TaTeS [#156] was studied in r2SCAN+rVV10, where its formation energy equals -0.75 eV per atom.

Be2CuBTe4 [#82] was studied in r²SCAN, where its formation energy equals -0.15 eV per atom.

LiCdSb [Pnma] was studied in r2SCAN+rVV10, where its formation energy equals -0.38 eV per atom.

Within HSE06, ordered Mg0.75Cd0.25O [#65] is found to have a formation energy of -2.28 eV per atom.

Within r²SCAN, Os3ThC [#221] is found to have a formation energy of 0.06 eV per atom.

Within optB86b-vdW, BiYTe3 [#160] is found to have a formation energy of -0.82 eV per atom.

ZrPbTe [#129] was studied in r²SCAN, where its formation energy equals -0.59 eV per atom.

Within r²SCAN, K3Nb3O12B2 [#157] is found to have a formation energy of -2.75 eV per atom.

AlNaRb2Cl6 [#225] was studied in GGA-PBEsol, where its formation energy equals -1.86 eV per atom.

Within r2SCAN+D4, LiGaC2N4 [#12] is found to have a formation energy of -0.34 eV per atom.

Li2Ti2CO2 [R-3m] was studied in r²SCAN, where its formation energy equals -1.89 eV per atom.

Within r2SCAN+rVV10, silver subfluoride (Ag2F) [P-3m1] is found to have a formation energy of -0.86 eV per atom. In experiments on Ag2F (P-3m1), the formation enthalpy is -210.9 kJ/mol (298 K).